Computed values

[r2SCAN] WMo4Ta [Amm2, #38]: density = 12.94 g cm⁻³, nearest-neighbor distance averaged over all atoms = 2.728 Å, unit-cell parameter a = 3.174 Å, b-axis lattice constant = 4.496 Å, c lattice constant = 13.46 Å, mean interatomic distance between tantalum and its 8 nearest neighbouring atoms = 2.764 Å
[r2SCAN] LiHfRhPb [F-43m]: density = 12.03 g cm⁻³, nearest-neighbor distance averaged over all atoms = 2.811 Å, unit-cell parameter a = 6.492 Å, Hf-site bond length averaged over the 8 nearest neighbours = 2.811 Å
[r2SCAN] HfTe [P6_3mc, #186]: density = 9.160 g cm⁻³, nearest-neighbor distance averaged over all atoms = 2.832 Å, unit-cell parameter a = 3.685 Å, c lattice constant = 9.438 Å, shortest interatomic distance involving Hf = 2.832 Å
[PBEsol] Al3Bi4N7 [R3m, #160]: density = 9.371 g cm⁻³, nearest-neighbor distance averaged over all atoms = 2.237 Å, unit-cell parameter a = 3.216 Å, c lattice constant = 60.25 Å, Bi-site bond length averaged over the 6 nearest neighbours = 2.529 Å
[r2SCAN] InAu5 [P-6m2, #187]: density = 16.58 g cm⁻³, nearest-neighbor distance averaged over all atoms = 2.914 Å, unit-cell parameter a = 2.997 Å, c lattice constant = 14.16 Å, Au-site bond length averaged over the 12 nearest neighbours = 2.957 Å
[r2SCAN] Al3La [Pm-3m, #221]: density = 4.168 g cm⁻³, nearest-neighbor distance averaged over all atoms = 3.140 Å, unit-cell parameter a = 4.441 Å, shortest interatomic distance involving Al = 3.140 Å; vs experiment: Al3La (P63/mmc): density = 4.12 g/cm³ (X-ray density)
[r2SCAN] Be2TeO [Cm, #8]: density = 4.021 g cm⁻³, nearest-neighbor distance averaged over all atoms = 1.771 Å, unit-cell parameter a = 6.183 Å, b-axis lattice constant = 10.82 Å, c lattice constant = 6.139 Å, conventional unit-cell parameter β = 102.7 °
[r2SCAN] ScRh2Ni [P4/mmm]: density = 9.167 g cm⁻³, nearest-neighbor distance averaged over all atoms = 2.680 Å, unit-cell parameter a = 3.911 Å, c lattice constant = 3.664 Å, Ni-site bond length averaged over the 12 nearest neighbours = 2.708 Å
[r2SCAN] NaRbSb2S4 [C2, #5]: density = 3.404 g cm⁻³, nearest-neighbor distance averaged over all atoms = 2.620 Å, unit-cell parameter a = 8.864 Å, b-axis lattice constant = 9.099 Å, c lattice constant = 6.910 Å, conventional unit-cell parameter β = 122.8 °
[PBEsol] Zn2MgS3 [P3m1, #156]: density = 3.424 g cm⁻³, nearest-neighbor distance averaged over all atoms = 2.338 Å, unit-cell parameter a = 3.852 Å, c lattice constant = 9.482 Å, S-site bond length averaged over the 4 nearest neighbours = 2.363 Å
[r2SCAN] Cr3Si-type RhNb3, uniaxial [110] strain of +1%: density = 9.260 g cm⁻³, nearest-neighbor distance averaged over all atoms = 2.649 Å, shortest Nb nearest-neighbour distance = 2.570 Å, longest Nb bond length in the first coordination shell = 3.172 Å, ⟨ε⊥⟩ = -0.327 %
[r2SCAN] AlGaZnRu [F-43m, #216]: density = 7.873 g cm⁻³, nearest-neighbor distance averaged over all atoms = 2.622 Å, unit-cell parameter a = 6.055 Å, Zn-site bond length averaged over the 8 nearest neighbours = 2.622 Å
[HSE06] AlIn5P2As4 [R3, #146]: density = 5.030 g cm⁻³, nearest-neighbor distance averaged over all atoms = 2.523 Å, unit-cell parameter a = 7.291 Å, c lattice constant = 20.71 Å, mean interatomic distance between indium and its 4 nearest neighbouring atoms = 2.609 Å
[r2SCAN] NaCl-type SrO, uniaxial [110] strain of +1%: density = 4.957 g cm⁻³, nearest-neighbor distance averaged over all atoms = 2.580 Å, shortest Sr nearest-neighbour distance = 2.580 Å, longest Sr bond length in the first coordination shell = 2.594 Å, ⟨ε⊥⟩ = -0.242 %; vs experiment: unstrained SrO (rock salt, Fm-3m): density = 4.99 g/cm³ (300 K, X-ray density)
[r2SCAN] Mg4Na2Cs2SbAs3 [I4mm, #107]: density = 3.401 g cm⁻³, nearest-neighbor distance averaged over all atoms = 2.974 Å, unit-cell parameter a = 6.421 Å, c lattice constant = 17.90 Å, mean interatomic distance between antimony and its 4 nearest neighbouring atoms = 2.961 Å, mean interatomic distance between arsenic and its 4 nearest neighbouring atoms = 2.688 Å
[r2SCAN] Zn3N2 [C2/m]: density = 6.794 g cm⁻³, nearest-neighbor distance averaged over all atoms = 2.032 Å, unit-cell parameter a = 13.45 Å, b-axis lattice constant = 3.176 Å, c lattice constant = 7.896 Å, conventional unit-cell parameter β = 102.9 °; vs experiment: Zn3N2 (cubic, Ia-3): density = 6.22 g/cm³ (298 K)